DFT results

At the r²SCAN+U level, Sr$_2$MgTeO$_6$ (space group I4/m, no. 87) (ion: Fe3+, site: Mg) shows an energy of Fe³⁺'s emission from r2SCAN+U of 1.38 eV.

According to r²SCAN+U, tetragonal Sr$_2$MgWO$_6$ (ion: Fe3+, site: Mg) has an energy of Fe³⁺'s emission from r2SCAN+U of 1.13 eV.